{"formula": "BaLiNiF6", "sg": "C2, no. 5", "xc": "HSE06", "net magnetic moment [μB per atom]": 0.11}
{"formula": "gamma′-Ni3Al", "sg": "Pm-3m", "case": "+1.6% uniaxial strain along [111]", "experiment": "unstrained Ni3Al (Pm-3m): saturation moment per atom 0.0563 μB (magnetization measurement)", "xc": "LDA", "net magnetic moment [μB per atom]": 0.12}
{"formula": "PtCo5", "sg": "P-62m", "xc": "HSE06", "net magnetic moment [μB per atom]": 1.68}
{"formula": "Sr2CaCoS6", "sg": "P21/c", "case": "spins ferromagnetic", "xc": "PBEsol", "net magnetic moment [μB per atom]": 0.09}
{"formula": "V2Sn2S7Se", "sg": "P3m1", "case": "at 1 GPa", "xc": "rVV10", "net magnetic moment [μB per atom]": 0.17}
{"formula": "Rb2PuO2Cl4", "sg": "C2/m", "xc": "r2SCAN", "net magnetic moment [μB per atom]": 0.22}
{"formula": "TaFeAs", "sg": "P-62m, no. 189", "xc": "WC", "net magnetic moment [μB per atom]": 0.16}
{"formula": "CoCu2Pt2Pd4", "sg": "Imm2, no. 44", "xc": "PBEsol", "net magnetic moment [μB per atom]": 0.35}
{"formula": "Co7Ir", "sg": "P-6m2, no. 187", "xc": "BEEF-vdW", "net magnetic moment [μB per atom]": 1.50}
{"formula": "Gd6UO12", "sg": "R-3, no. 148", "xc": "HISS", "net magnetic moment [μB per atom]": 2.21}
{"formula": "LiFeSn2O6", "sg": "R3, no. 146", "case": "spins up-up-down", "xc": "PBEsol+U", "net magnetic moment [μB per atom]": 0.17}
{"formula": "Fe2Co2Al3Si", "sg": "P4/mmm, no. 123", "xc": "PBEsol", "remark": "doubtful", "net magnetic moment [μB per atom]": 0.11}